First-principles data

compound & symmetry & method & result \\
\hline
Y$_{3}$InO & #139 & r2SCAN & 4d-projected electron count per Y site in the occupied bands 1.9; occupied Y 4d band center relative to the Fermi level -2.11 eV; 5s-projected electron count per In site in the occupied bands 1.2; occupied In 5s band center relative to the Fermi level -5.68 eV; 5p-projected electron count per In site in the occupied bands 2.6; occupied In 5p band center relative to the Fermi level -1.64 eV \\
Sc2InAl & Cmmm & r2SCAN & 3p-projected electron count per Al site in the occupied bands 2.4; occupied Al 3p band center relative to the Fermi level -2.40 eV \\